Compound	System	Theory	Remark	Isotropic part of the ¹³⁹La hyperfine tensor [MHz]	Anisotropic ¹³⁹La hyperfine coupling constant b (A∥ = a + 2b) [MHz]
A-type lanthanum oxide	Ni_La, charge -1, spin 1, about C3v symmetry, nucleus: La with 7 O at 2.37 to 2.86 Å, 3.94 Å from the atom with the most spin, mean of 6 alike	DD-PBE0 on HSE06 geometries	hardly checked against measurements for such a metal; the isotropic part lacks core polarization	2.68	0.44